Simulation summary

Crystal & Space group & Case & Functional & Remark & Result \\
\hline
tetragonal Fe-Pt-Ag-Cu compound FePtAgCu & I-4m2 & - & PBEsol+DMFT & - & highest long-lived on-site d-electron moment in the paramagnetic (PM) phase 2.748 μB; maximum instantaneous local moment of a d shell 2.881 μB \\
tetragonal Co-Ir compound Co5Ir & P4/mmm & - & PBEsol+DMFT & - & highest long-lived on-site d-electron moment in the paramagnetic (PM) phase 0.841 μB; maximum instantaneous local moment of a d shell 1.633 μB; mass enhancement m*/m 2.161 \\
Ca2MnSbO6 & C2/m & +3.6% shear strain between [001] and [010] & PBEsol+DMFT & not the ground state & highest long-lived on-site d-electron moment in the paramagnetic (PM) phase 3.893 μB; maximum instantaneous local moment of a d shell 3.973 μB \\
orthorhombic tantalum nickel phosphide (TaNiP) & Pnma & - & PBEsol+DMFT & - & highest long-lived on-site d-electron moment in the paramagnetic (PM) phase 0.000 μB; maximum instantaneous local moment of a d shell 0.982 μB; mass enhancement m*/m 1.075 \\
hexagonal iron gold germanide (Fe2Au3Ge) & P6_3/mmc & - & PBEsol+DMFT & - & highest long-lived on-site d-electron moment in the paramagnetic (PM) phase 2.864 μB; maximum instantaneous local moment of a d shell 2.925 μB \\
orthorhombic Mn2SeTe & Pmmn & - & PBEsol+DMFT & not the ground state & highest long-lived on-site d-electron moment in the paramagnetic (PM) phase 4.421 μB; maximum instantaneous local moment of a d shell 4.468 μB \\
Ti2Ag & I4/mmm & - & PBEsol+DMFT & - & highest long-lived on-site d-electron moment in the paramagnetic (PM) phase 0.095 μB; maximum instantaneous local moment of a d shell 1.681 μB; mass enhancement m*/m 1.177 \\
orthorhombic strontium copper selenide (SrCuSe2) & Cmcm & (001)-plane biaxial strain: -2.4% & PBEsol+DMFT & - & highest long-lived on-site d-electron moment in the paramagnetic (PM) phase 0.000 μB; maximum instantaneous local moment of a d shell 0.428 μB; mass enhancement m*/m 1.006 \\
tetragonal Fe-Co-In compound FeCo2In & P4/mmm & - & PBEsol+DMFT & - & highest long-lived on-site d-electron moment in the paramagnetic (PM) phase 2.581 μB; maximum instantaneous local moment of a d shell 2.773 μB \\
monoclinic Fe-Co-Al compound Fe2Co3Al & C2/m & - & PBEsol+DMFT & - & highest long-lived on-site d-electron moment in the paramagnetic (PM) phase 2.057 μB; maximum instantaneous local moment of a d shell 2.456 μB \\
Co5Ni2 & I4/mmm & at 2 GPa & PBEsol+DMFT & - & highest long-lived on-site d-electron moment in the paramagnetic (PM) phase 0.807 μB; maximum instantaneous local moment of a d shell 1.615 μB; mass enhancement m*/m 2.128 \\
monoclinic nickel sulfide (Ni3S) & C2/m & - & PBEsol+DMFT & - & highest long-lived on-site d-electron moment in the paramagnetic (PM) phase 0.182 μB; maximum instantaneous local moment of a d shell 1.025 μB; mass enhancement m*/m 1.716 \\
CsFeSb & P4/nmm & at 4 GPa & PBEsol+DMFT & - & highest long-lived on-site d-electron moment in the paramagnetic (PM) phase 1.318 μB; maximum instantaneous local moment of a d shell 2.157 μB; mass enhancement m*/m 2.766 \\
tetragonal gadolinium chromium carbide (GdCr4C4) & I4/m & - & PBEsol+DMFT & - & highest long-lived on-site d-electron moment in the paramagnetic (PM) phase 0.314 μB; maximum instantaneous local moment of a d shell 1.878 μB; mass enhancement m*/m 1.308 \\
RhB2 & Pmmn & - & PBEsol+DMFT & - & highest long-lived on-site d-electron moment in the paramagnetic (PM) phase 0.080 μB; maximum instantaneous local moment of a d shell 1.289 μB; mass enhancement m*/m 1.048 \\
CuSnO2 & C2/m & -4.5% biaxial strain in the (010) plane & PBEsol+DMFT & - & highest long-lived on-site d-electron moment in the paramagnetic (PM) phase 0.829 μB; maximum instantaneous local moment of a d shell 0.934 μB \\